Within r²SCAN+D3(BJ), BiTe (P6₃/mmc) (remark: doubtful: it includes the strain energy of another functional's geometry) is found to have a total energy with respect to the NaCl-type structure of 56.27 meV/atom.
Ca₃PbSe₄ (P4/mmm) was studied in HSE, where its theoretical E_g equals 1.69 eV.
YWN₃ (C2/m) was studied in MACE-MPA-0 (machine-learned potential) (remark: doubtful: it relaxed to a cell whose proportions differ from the given one's by over 8%), where its lowest zone-center optical phonon frequency (negative if imaginary) equals 53.80 1/cm.
Within SevenNet-0 (machine-learned potential), FeCoPd₄Ni₅ (Cm) ((001) in-plane biaxial strain of +3%, no out-of-plane cell relaxation) is found to have a strain energy of 26.49 meV/atom and a mean biaxial stress (tension positive) of 10.29 GPa.
Rh₃Co (Pm3̄m) (+1.5% [110] uniaxial strain) was studied in SevenNet-l3i5 (machine-learned potential), where its volume equals 13.4 Å3/atom.
Within r²SCAN+rVV10, Ti₈Fe₆IrPt (I4/mmm) is found to have a formation energy per atom of -0.39 eV atom⁻¹.
BaSi4O9 (C2) was studied in GGA-PBEsol, where its bulk modulus equals 150 GPa.
Co₂Zn₂Ni₃ (R3m) was studied in GGA-PBEsol (remark: doubtful), where its net magnetic moment μ equals 0.69 μ_B/atom.
In₃Al₂GaN₅As (Cm) (-0.5% [010] uniaxial strain) was studied in r²SCAN, where its a equals 13.07 Å, its b lattice parameter equals 3.387 Å, its c-axis length equals 8.330 Å, its mass density equals 5.770 g/cm^3, its average nearest-neighbor distance equals 2.037 Å and its shortest center-to-vertex distance in the Ga coordination polyhedron equals 2.034 Å.
Y₂Pt₄In₃ (P3̄m1) was studied in GGA-PBEsol (remark: doubtful: it relaxed to a cell whose proportions differ from the given one's by over 8%), where its volume equals 19.5 Å3/atom.
C₂₂H₁₈B₂ (P2₁/c) (at 4 gigapascals) was studied in HSE06+D3, where its theoretical E_g equals 2.57 eV.
Within HSE, brownmillerite Ca₂Al₂O₅ is found to have a volume of 11.3 Å3/atom.
SmAuGe (Cmc2₁) was studied in PET-OMat-S (machine-learned potential), where its formation energy per atom equals -0.85 eV atom⁻¹.
Fe₄Co₄PtNi (Amm2) (-3% [001] uniaxial strain) was studied in SevenNet-l3i5 (machine-learned potential), where its volume equals 11.5 Å3/atom.
Within GGA-PBEsol, Mn₃Pd (I4/mmm) (constrained to the Mn₃Co lattice) is found to have an average nearest-neighbor distance of 2.408 Å and an avg. NN distance at the Pd site (12 neighbors) of 2.432 Å.
Within r²SCAN, Li₂CaMgCl₆ (R3) is found to have a theoretical E_g of 6.48 eV.